mu-Nb6Co7 (space group R-3m), at 10 GPa by DFT-r2SCAN => average volume per atom 13.0 Å3/atom